Computed values

We ran r²SCAN with HSE06's shift on amorphous Ga47Zn29In24 oxide (remark: a learned potential made the glass) and found that its refractive index at 633 nm is 1.988.

We ran r²SCAN with HSE06's shift on amorphous Sb55Ge7Se38 (remark: a learned potential made the glass; this method failed a lab check: Tauc gap, between like materials) and found that its theoretical Tauc optical gap is 0.539 eV.

When amorphous Si0.61Al0.24Y0.15O1.8 is calculated with r2SCAN meta-GGA (remark: a learned potential made the glass), the static k value is 6.67.

When amorphous Se0.59As0.19Ga0.13In0.09 is calculated with r²SCAN with HSE06's shift (remark: a learned potential made the glass), the refractive index at 1550 nm is 2.694.

When amorphous Ge30S50Te20 is calculated with r²SCAN+rVV10 (remark: a learned potential made the glass), the mass density is 3.555 g cm⁻³, the E is 19.3 GPa, the mean coordination number is 2.60, the average bond length is 2.336 Å and the formation energy per atom (E_form) is -0.204 eV per atom.

We ran r2SCAN meta-GGA on amorphous Hf0.72Ti0.2Zr0.08Ox (remark: a learned potential made the glass) and found that its static k value is 22.8.

We ran r²SCAN with HSE06's shift on amorphous Hf0.83Al0.17Ox (remark: a learned potential made the glass) and found that its theoretical Tauc optical gap is 5.51 eV and its refractive index at 633 nm is 2.049.

We ran r2SCAN meta-GGA on amorphous Fe0.39Co0.36B0.25 (remark: a learned potential made the glass) and found that its mass density is 7.683 g cm⁻³, its mean coordination number is 12.0, its average bond length is 2.413 Å and its formation energy per atom (E_form) is -0.0114 eV per atom.

We ran r²SCAN with HSE06's shift on amorphous Se0.43Te0.38Ge0.19 (remark: a learned potential made the glass; this method failed a lab check: Tauc gap, between like materials) and found that its theoretical Tauc optical gap is 1.05 eV.

When amorphous Si63Al37 oxide is calculated with r2SCAN meta-GGA (remark: a learned potential made the glass), the static k value is 4.78.

We ran r²SCAN+rVV10 on amorphous Pb0.5Nb0.27Hf0.23O1.64 (remark: a learned potential made the glass) and found that its mass density is 7.546 g cm⁻³, its E is 50.3 GPa, its average cation CN is 5.46, its average bond length is 2.235 Å and its formation energy per atom (E_form) is -2.49 eV per atom.

When amorphous B0.63Si0.2Ba0.17O1.52 is calculated with r²SCAN+rVV10 (remark: a learned potential made the glass), the mass density is 2.982 g cm⁻³, the E is 37.3 GPa, the average cation CN is 4.22, the average bond length is 1.914 Å and the formation energy per atom (E_form) is -2.79 eV per atom.